Computed values

## low-density amorphous InGaZnO4 (5.24 g/cm³), O atom (bonded to 1 In, 1 Ga and 2 Zn; 3.01 Å from the defect) at interstitial H (charge -1; as a hydroxyl; nearest metals Zn at 2.4 Å, In at 2.6 Å, In at 3.0 Å, Ga at 3.2 Å and Ga at 3.2 Å)
r2SCAN meta-GGA results
remark: such values missed their lab check; a learned potential made the glass; metals trap two of the electrons, and in HSE06 such forms are almost never as stable as charge +1; includes a lasting rearrangement of the glass; the sign means little, as η is near 1
quadrupole coupling C_Q of ¹⁷O: -2.52 MHz
field-gradient asymmetry η: 0.97